Within r2SCAN, MnFeNi6 [Fm-3m] is found to have a net magnetization of 1.36 μB per atom.
Within r2SCAN, from the optical spectrum, antiperovskite Ti3AlN is found to have a Drude plasma energy ħω_p of 2.14 eV.
Within r2SCAN+rVV10, HgZn2 [Cmcm, #63] is found to have a plasma frequency for light polarized along a of 7.58 eV, a plasma frequency along the b axis of 7.57 eV, a Drude plasma frequency for E ∥ c of 7.25 eV and an intraband plasma frequency maximised over crystal directions of 7.58 eV.
Within strained cells' levels (r2SCAN, without spin-orbit coupling), K3HTe [Pm-3m] (temperature: 900, bands: hse06, carriers: holes, doping: 19) is found to have a hole deformation potential of 2.2 eV.